Q: What does ωB97M-V/SMD//B3LYP-D4 give for the splitting of Hf(OH)3-OHf(OH)3 (model cluster for HfO2) at its Hf–O bond by the HF2⁻ anion together with the NH4⁺ cation in aqueous medium (3 further explicit waters, etchant at 1 mol/L, its parts already together, a path on which the metal first binds the new group) (remark: this method missed its lab check; no saddle was found, so a constrained structure stands in for it; includes the metal's uptake of water; the metal may hold too few waters; forms with a further bridge, which can be much lower, were left out)?
A: The ΔE_elec of TS1 (Hf-F formation) vs. separated reactants is -165.7 kJ mol⁻¹.

Task: estimate the ωB97M-V/SMD//B3LYP-D4 result for the aqueous cleavage of the Si-C bond of SiF3-C≡CH (a cluster model of a low-k film, as made or after a plasma) by OH⁻ (3 further explicit waters, etchant at 1 mol/L, associative path) (remark: this method missed its lab check; no saddle was found, so a constrained structure stands in for it).
Answer: electronic energy of the first transition structure (Si–O formation accompanied by H transfer) measured from the reactants at infinite separation -22.3 kJ mol⁻¹

Q: What does ωB97M-V/SMD//B3LYP-D4 give for Si-H bond cleavage in SiH2(GeH3)-H (SiGe cluster model) by aqueous NH2O⁻ (3 further explicit waters, etchant at 1 mol/L, associative path) (remark: this method missed its lab check; the vibrations don't confirm a saddle)?
A: The ΔE_elec of TS1 (Si-O formation) vs. separated reactants is -24.2 kJ mol⁻¹.

Task: estimate the ωB97M-V/SMD//B3LYP-D4 result for the cleavage of the Si–O bond by aqueous HF2⁻ in the SiF3-OSiH3 cluster model of SiO2 (1 further explicit water, etchant at 1 mol/L, associative path) (remark: this method missed its lab check; no saddle was found, so a constrained structure stands in for it; with so few waters the separated reactants lie too high, so the etchant seems too reactive).
Answer: electronic energy of the first transition structure (Si–F formation accompanied by H transfer) measured from the reactants at infinite separation -24.9 kJ mol⁻¹

Task: estimate the ωB97M-V/SMD//B3LYP-D4 result for the attack of aqueous HF2⁻ that breaks the Si–Si bond of the Si cluster model SiF3-SiF3 (3 further explicit waters, etchant at 1 mol/L, associative path) (remark: this method missed its lab check; no saddle was found, so a constrained structure stands in for it).
Answer: ΔE_elec of TS1 (Si-F formation) vs. separated reactants -82.7 kJ mol⁻¹

Q: What does ωB97M-V/SMD//B3LYP-D4 give for the aqueous cleavage of the Si-O bond of Si((CH2)3NH2)(OH)2-OSiH3 (a cluster model of a low-k film or a silane's monolayer) by acid hydrolysis with H3O⁺ (3 further explicit waters, etchant at 1 mol/L, associative path) (remark: this method missed its lab check; a structure keeps a stray imaginary mode)?
A: The ΔE_elec of TS1 (Si-O formation) vs. separated reactants is -57.2 kJ mol⁻¹.

Q: What does ωB97M-V/SMD//B3LYP-D4 give for the reaction of the Cl⁻ anion with Ti(OH)3–OTi(OH)3 (model compound for TiO2) that cleaves the Ti–O linkage in water (3 further explicit waters, etchant at 1 mol/L, a path on which the metal first binds the new group) (remark: this method missed its lab check; includes the metal's uptake of water; the metal may hold too few waters; forms with a further bridge, which can be much lower, were left out)?
A: The ΔE_elec of TS1 (Ti-Cl formation) vs. separated reactants is -38.1 kJ mol⁻¹, the Eel(intermediate) − Eel(separated reactants) with the bond intact and a new non-H2O ligand on the metal is -66.4 kJ mol⁻¹, the electronic energy change from the isolated reactants to transition state 2 (Ti-O bond dissociation) is -41.5 kJ mol⁻¹ and the electronic energy of the product complex relative to the isolated reactants is -36.7 kJ mol⁻¹.

Task: estimate the ωB97M-V/SMD//B3LYP-D4 result for the aqueous cleavage of the Si-N bond of Si(SiH3)2(NH2)-NHSiH3 (a cluster model of silicon-rich nitride) by water (helped by H3PO4) (3 further explicit waters, etchant at 1 mol/L, associative path) (remark: this method missed its lab check; no saddle was found, so a constrained structure stands in for it).
Answer: ΔE_elec of TS1 (Si-O formation) vs. separated reactants -46.6 kJ mol⁻¹ and ΔE_TS6 vs. isolated reactants, Si-N scission -76.8 kJ mol⁻¹

Q: What does ωB97M-V/SMD//B3LYP-D4 give for the aqueous cleavage of the Si-H bond of Si(OSiH3)3-H (a cluster model of silicon's native oxide) by OH⁻ (3 further explicit waters, etchant at 1 mol/L, associative path) (remark: this method missed its lab check)?
A: The electronic energy of the first transition structure (Si–O formation accompanied by H transfer) measured from the reactants at infinite separation is -21.1 kJ mol⁻¹ and the electronic energy ΔE of the third TS (transfer of H) measured from the isolated reactants is -37.5 kJ mol⁻¹.

Q: What does ωB97M-V/SMD//B3LYP-D4 give for the H3PO4-assisted aqueous hydrolysis of the Si-O bond in SiF2-O of the strained-SiO2 ring model SiF2O(SiH2O) (3 further explicit waters, etchant at 1 mol/L, associative path) (remark: this method missed its lab check; no saddle was found, so a constrained structure stands in for it)?
A: The ΔE_elec of TS1 (Si-O formation) vs. separated reactants is -27.9 kJ mol⁻¹.